DFT results

Task: estimate the r2SCAN+U result for LiCoVF6 (space group P42nm).
Answer: calculated minimum direct band gap 1.86 eV

Task: estimate the r2SCAN+rVV10 result for ScCrBr6 (space group P-31c).
Answer: calculated minimum direct band gap 2.36 eV

In experiments on BaTa2O6 (tetragonal, P4/mbm), the band gap is 3.8 eV.
Q: What does r²SCAN give for BaTa2O6 (space group Cmcm)?
A: The calculated minimum direct band gap is 2.73 eV.

Task: estimate the r2SCAN+rVV10 result for CsNbMo2S6 (space group P-6).
Answer: calculated minimum direct band gap 1.15 eV